Simulation summary

- native molybdenum oxide, modeled as amorphous MoO₃ with 4.1 OH groups per nm², compared with amorphous SiO₂ with 4.1 OH groups per nm², initial uptake of Mo(CO)6 with no inhibitor, under 10 Pa of precursor: transition-state theory on HSE06-D3(BJ)//r2SCAN+rVV10 (no better than guessing on published processes) (remark: r2SCAN+rVV10 missed its lab check on sticking probabilities; first steps on ideal surfaces, not a film's selectivity; one patch of a glass that a learned potential made; the slab has a lower form; this approach missed its lab check on selectivity; uptake on oxidised Mo is rough) log10 of the uptake rate on oxidised Mo over that on SiO2 (150 °C) -6.9, log10 of the uptake rate on oxidised Mo over that on SiO2 (250 °C) -5.6, log10 of the uptake rate on oxidised Mo over that on SiO2 (350 °C) -4.6